DFT results

Within HSE06, Zn substituting for In next to Hf substituting for In in bixbyite In₂O₃ (Ia-3) (charge +1, spin 1/2, on the In site with 6 O at a mean 2.19 Å and the In site with 6 O at a mean 2.19 Å, about C1 symmetry, nucleus: Zn with 6 O at 2.06 to 2.31 Å, part of the defect, 2.08 Å from the atom with the most spin) (remark: a lower, rearranged state exists; the isotropic part lacks core polarization) is found to have a ⁶⁷Zn HFC tensor eigenvalue of least magnitude of -49.7 MHz, a middle ⁶⁷Zn A-tensor principal value (ordered by magnitude) of -53.2 MHz and a ⁶⁷Zn HFC tensor eigenvalue of greatest magnitude of -62.4 MHz. Within HSE06, Zn substituting for Sn next to Zn substituting for Sn in rutile SnO₂ (P4₂/mnm) (charge -3, spin 1/2, about Cs symmetry, nucleus: Zn with 6 O at 2.05 to 2.21 Å, part of the defect, 2.21 Å from the atom with the most spin) (remark: the isotropic part lacks core polarization) is found to have a ⁶⁷Zn HFC tensor eigenvalue of least magnitude of -7.38 MHz, a middle ⁶⁷Zn A-tensor principal value (ordered by magnitude) of -7.45 MHz and a ⁶⁷Zn HFC tensor eigenvalue of greatest magnitude of -8.38 MHz. Be on Al's site next to Zn on Al's site in wurtzite AlN (P63mc) (charge +1, spin 3/2, about Cs symmetry, nucleus: Zn with 4 N at 1.91 to 2.17 Å, part of the defect, 5.13 Å from the atom with the most spin) was studied in HSE06 (remark: a lower, rearranged state exists; a state with opposed spins is lower; the ground state is unsure; the isotropic part lacks core polarization), where its ⁶⁷Zn HFC tensor eigenvalue of least magnitude equals -44.0 MHz, its middle ⁶⁷Zn A-tensor principal value (ordered by magnitude) equals -44.9 MHz and its ⁶⁷Zn HFC tensor eigenvalue of greatest magnitude equals -49.1 MHz. Interstitial H next to Ag substituting for Zn in wurtzite ZnO (charge +1, spin 1/2, about Cs symmetry, nucleus: Zn with 4 O at 1.96 to 2.01 Å, 3.76 Å from the atom with the most spin) was studied in HSE06 (remark: sensitive to the k-mesh; the isotropic part lacks core polarization), where its ⁶⁷Zn HFC tensor eigenvalue of least magnitude equals -2.19 MHz, its middle ⁶⁷Zn A-tensor principal value (ordered by magnitude) equals -5.24 MHz and its ⁶⁷Zn HFC tensor eigenvalue of greatest magnitude equals -6.57 MHz.